- reduced-density amorphous InGaZnO4 (ρ = 4.75 g cm⁻³), In atom (neighbours O at 2.02, 2.04, 2.16, 2.21 and 2.41 Å; nearest metal Ga at 3.11 Å; 4.9 Å from the defect) at an O vacancy (charge +1; the missing O was bonded to 1 In and 3 Zn; nearest metals In at 2.1 Å, Zn at 2.1 Å, Zn at 2.4 Å, Zn at 3.0 Å and Zn at 3.1 Å): LAK on r2SCAN geometries (remark: a learned potential made the glass; it may ionize in a larger cell; this form is never the stable one in HSE06) net s spin on the atom (in its PAW sphere) 0.004 electrons, net p spin on the atom (in its PAW sphere) 0.003 electrons, net d spin on the atom (in its PAW sphere) 0.001 electrons
- HfO2(-111) (monoclinic, clean surface), surface Hf atom (bonded to 6 O, and to N of the adsorbate; 0.8 Å below the adsorbate-free surface's top heavy atom; one of 2 alike) beside intact adsorbed Hf(NMe2)4, adsorbate coverage of 0.76 per nm²: PBEsol ΔSCF on r2SCAN+rVV10 geometries (remark: its lab check passed, but had no case like this; its calibration, in a metal, may not carry over; less sure for a transition metal in a compound) core-level Hf 4f7/2 binding energy (from the vacuum level of the adsorbate-free surface, calibrated to one measured line) 21.01 eV
- Ti2N [P4_2/mnm, #136], interstitial Ge diffusion: r²SCAN magnetic moment of Ge (in the lowest state) 0.0 μB, relaxation volume (in the lowest state) 21.4 Å³, shortest Ge-Ti distance (in the lowest state) 2.29 Å
- fcc Ir(111)/CsCl-type IrAl(110) interface, bottom-to-top order, commensurate at 15:8 surface unit cells, ≤1.9% strain, close-packed directions aligned: LAK + Landauer transport (remark: the same calculation in r2SCAN missed its lab check on sharp joins of pure metals; an idealized interface) specific resistance 5.55 fΩ m², mean electron reflection probability (incident from the lower Ir) 92.7 %, mean electron reflection probability (incident from the upper IrAl) 54.3 %, Landauer conductance per area 0.1326 ×10¹⁵ S/m²